Simulation summary

| formula | symmetry | case | functional | result |
|---|---|---|---|---|
| YFeCo3B | P6/mmm | O substituting for B, 1 in 6 | DFT (PBEsol) | density of states within about 0.4 eV of the Fermi energy 0.909 states/eV per atom; spin polarization ratio near the Fermi energy -28.97 %; net spin magnetization integrated over the cell 25.27 μB; maximum local spin moment 2.591 μB |
| SrMg$_2$InGe | I4mm | - | HLE17 | density of states within about 0.4 eV of the Fermi energy 0.280 states/eV per atom |
| SrY$_3$In$_2$ | Pmc2$_1$ | - | hybrid DFT (HSE06) | density of states within about 0.4 eV of the Fermi energy 0.651 states/eV per atom |
| Heusler MgNi2In | Fm-3m | - | DFT (PBEsol) | density of states within about 0.4 eV of the Fermi energy 0.587 states/eV per atom |
| NiAgCu$_2$In$_8$ | C222 | - | HISS | density of states within about 0.4 eV of the Fermi energy 0.309 states/eV per atom |
| MgScPt$_6$ | P4/mmm | - | r2SCAN+SOC | density of states within about 0.4 eV of the Fermi energy 0.696 states/eV per atom |
| Nb$_2$Pd | Fmmm | Ti at the Nb position (TiNb), substituted fraction x = 1/18 | hybrid DFT (HSE06) | density of states within about 0.4 eV of the Fermi energy 0.621 states/eV per atom |
| Ga8N3P3Sb2 | P1 | Si substituting for N (site 3 of 3), 1 in 6 | TASK | density of states within about 0.4 eV of the Fermi energy 0.074 states/eV per atom |